DFT results

| crystal | space group | system | theory | result |
|---|---|---|---|---|
| ordered Cd0.25Zn0.75Se0.25Te0.75 | Amm2, no. 38 | -0.5% biaxial strain parallel to (010) | DFT (r2SCAN) | cell parameter a 4.309 Å; cell length b 8.664 Å; lattice parameter c 12.19 Å; D_calc 5.622 g/cm3; mean nearest-neighbour (NN) spacing 2.575 Å; shortest Cd–X distance (X in the first shell) 2.656 Å |
| PdZn3 | I4/mmm, no. 139 | - | DFT (LDA) | resistivity–mean free path product in the basal plane 8.822 10⁻¹⁶ Ω m²; product of resistivity and electron mean free path along the c direction 15.27 10⁻¹⁶ Ω m² |
| Sc2S2Te | Immm, no. 71 | - | DFT (PBEsol) | direction-averaged hole mass mh (harmonic mean) 0.247 m_0; Hill shear modulus 32.25 GPa; Hill-averaged Young's modulus 80.49 GPa; Poisson's ratio νH in the Hill approximation 0.248; polycrystalline longitudinal sound velocity 4.988 km s⁻¹ |
| vanadium aluminum carbide | R-3m, no. 166 | constrained to the Ti2AlC lattice | PBEsol+DMFT | maximum long-time d-shell magnetic moment in the paramagnetic phase 0.288 μ_B; max. instantaneous d moment 1.851 μ_B; quasiparticle mass renormalisation 1.306 |